DFT results

Calculations on TbPS [Pnma] (evaluated at temperature T = 600 K) with DFT (r2SCAN) yield a κ_lat of 3.1 W m-1 K-1, an isotope-pure lattice thermal conductivity (LTC) of 3.1 W m-1 K-1, a lattice thermal conductivity at a crystallite size of 100 nm of 2.5 W m-1 K-1, a thermal diffusivity of the lattice of 1.5 mm²/s, a heat capacity at constant volume (Cv) of 2.00 MJ/(m³ K) and an anharmonic linewidth/frequency (heat-capacity-weighted, %) of 2.1.